crystal & symmetry & theory & remark & ΔHf [eV atom⁻¹] \\
\hline
Ba₂AgIn₇ & P-4m2 & r²SCAN & - & -0.48 \\
Na2SrCdSb2 & P-4m2 & LDA & doubtful: it includes the strain energy of another functional's geometry & -0.47 \\
Mo3W3Sn2 & R-3 & SevenNet-l3i5 (machine-learned potential) & - & 0.16 \\
ordered AuAlTe₀.₂₅Se₁.₇₅ & Pm & PBEsol & - & -0.43 \\
ordered K₂CuAs₀.₅Sb₀.₅ & Amm2 & HSE06 & - & -0.42 \\
FeIrSe₃ & Cmc2₁ & BLYP & doubtful: it includes the strain energy of another functional's geometry & 0.08 \\
ZrPt₃S₈ & P-3m1 & PET-OMat-S (machine-learned potential) & doubtful: it includes the strain energy of another functional's geometry & -0.66 \\
InGa₂ & I4/mmm & WC & doubtful: it includes the strain energy of another functional's geometry & 0.02 \\
CaGa₂Se₂Te₂ & Cccm & r²SCAN & - & -0.97 \\
Hf₃Fe₄Al & R-3m & r2SCAN+rVV10 & - & -0.15 \\
BaSnHf₂O₆ & Fm-3m & r²SCAN & - & -3.09 \\
Sr3PbO4 & Pm-3m & TM & - & -2.42 \\
MgHg4Zn3S8 & P3m1 & r²SCAN & - & -0.64 \\
BaCaPt & P4/nmm & r²SCAN & - & -0.72 \\
Cs₂Li₂ZrSe₄ & C222 & SevenNet-0+D3(BJ) (machine-learned potential) & - & -1.31 \\
OsIn₃ & P4₂/mnm & HSE06 & - & -0.09 \\